DFT results

1. Co₆NbTi [P6̄m2, no. 187]: r2SCAN+SOC density of states within about 0.4 eV of the Fermi level 1.046 states/eV per atom
2. VAlO3 [P21/m], (110) surface, 10.4 Å film: SCAN+rVV10 (remark: not the ground state) net magnetic moment 0.40 μB/atom
3. Bi₃STe₂ [P3̄m1, no. 164], Si_Bi (next to 3 Bi), 1 in 18: rVV10 (remark: doubtful: the moment doesn't fit the electron count, so bands are partly filled on this k-mesh) net spin moment of the cell 0.553 μB, largest spin moment on one atom 0.079 μB
4. Pb₃SeTe₂ [Immm, no. 71]: WC theoretical widest gap near the Fermi level 0.454 eV, theoretical gap between filled and empty levels 0.454 eV
5. TaV2Ge6 [C222], (001) surface, 13.2 Å film: DFT-HSE06 net magnetic moment 0.34 μB/atom
6. Al₂PdRu [Cmmm, no. 65]: PET-OMAD-S (machine-learned potential) volume 13.5 Å³/atom
7. Bi₂S₃Sb₂Te₃ [Pm, no. 6]: PET-OMat-S+D3(BJ) (machine-learned potential) volume 29.1 Å³/atom
8. MgSc₃Zn [Cmcm, no. 63], (1 1 0) facet, 9.1 Å film: DFT-PBEsol density of states within about 0.2 eV of the Fermi level 1.347 states/eV per atom
9. HgMgTe₂ [I4̄2d, no. 122], (1 1 0) facet, 6.8 Å film: HISS theoretical smallest direct gap 2.534 eV
10. AsGeNiZr [P4/nmm, no. 129], Al_Ni, 1 in 8: r2SCAN+rVV10 density of states within about 0.4 eV of the Fermi level 0.449 states/eV per atom
11. AgPtRu₂ [R3m, no. 160], (112̄0) facet, 8.1 Å film: DFT-HSE06 density of states within about 0.2 eV of the Fermi level 0.657 states/eV per atom
12. orthorhombic lanthanum vanadium trioxide, Ce_V, 1 in 8: DFT-PBEsol (remark: not the ground state; doubtful) density of states within about 0.4 eV of the Fermi level 0.511 states/eV per atom, spin polarisation near the Fermi level 85.35 %, net spin moment of the cell 15 μB
13. A15 Cr₃Ir, Sn_Ir, 1 in 8: DFT-PBEsol density of states within about 0.4 eV of the Fermi level 1.267 states/eV per atom
14. monoclinic gallium sesquiselenide, Cl_Se (site 2 of 3), 1 in 30: DFT (LDA) (remark: doubtful: it includes the strain energy of another functional's geometry) substitution energy 0.59 eV
15. BaN₆ (barium diazide) [P2₁/m, no. 11], As_N (site 5 of 6), 1 in 48: DFT-HSE06 (remark: doubtful: two programs disagree under PBEsol) substitution energy 3.28 eV
16. Al₈Si [I4/mmm, no. 139]: DFT-PBEsol lowest optical phonon at the zone centre (negative if imaginary) 126.2 cm⁻¹